formula & method & lattice thermal conductivity along a at 300 K by the Boltzmann equation in r2SCAN [W/(m K)] & lattice thermal conductivity along b at 300 K by the Boltzmann equation in r2SCAN [W/(m K)] & lattice thermal conductivity along c at 300 K by the Boltzmann equation in r2SCAN [W/(m K)] & free path beyond which half of the heat is carried at 300 K by the Boltzmann equation in r2SCAN [nm] & mean lattice thermal conductivity with one isotope of each element at 300 K by the Boltzmann equation in r2SCAN [W/(m K)] & share of the heat-carrying phonons' scattering that is by four-phonon collisions at 300 K by the Boltzmann equation in r2SCAN [%] \\
\hline
NiAs-type MgS & r2SCAN+rVV10 & 9.78 & 9.78 & 11.33 & 14.5 & 10.83 & 14.5 \\